Calculations on Ba₃F₈ (Cm, no. 8) with r2SCAN yield an opposite-spin valence band edge below the VBM of 0.06 eV and an E_CBM(opposite spin) − E_CBM of 6.18 eV. Calculations on Cs₂LiGdCl₆ (Fm-3m, no. 225) with r2SCAN+rVV10 yield an opposite-spin valence band edge below the VBM of 0.00 eV and an E_CBM(opposite spin) − E_CBM of 0.96 eV. Calculations on Rb₂BiCo₃F₁₂ (C2/m, no. 12) with r2SCAN+U yield an opposite-spin valence band edge below the VBM of 0.42 eV and an E_CBM(opposite spin) − E_CBM of 2.64 eV. With r2SCAN, we obtain for thiospinel CuFeCr₄S₈ an opposite-spin valence band edge below the VBM of 0.21 eV and an E_CBM(opposite spin) − E_CBM of 0.66 eV. Calculations on VHCl₄ (C2/c, no. 15) with r2SCAN+U+rVV10 yield an opposite-spin valence band edge below the VBM of 0.98 eV and an E_CBM(opposite spin) − E_CBM of 1.23 eV. With r2SCAN+U, we obtain for Na₂AgNiO₄ (P2/m, no. 10) an opposite-spin valence band edge below the VBM of 0.05 eV and an E_CBM(opposite spin) − E_CBM of 0.04 eV. With r2SCAN+rVV10, we obtain for C₅H₉Cl₅MoNO₂ (P2₁, no. 4) an opposite-spin valence band edge below the VBM of 1.33 eV and an E_CBM(opposite spin) − E_CBM of 0.29 eV. Calculations on BaCuV₂O₇ (Pnma, no. 62) with r2SCAN+U yield an opposite-spin valence band edge below the VBM of 0.20 eV and an E_CBM(opposite spin) − E_CBM of 0.96 eV.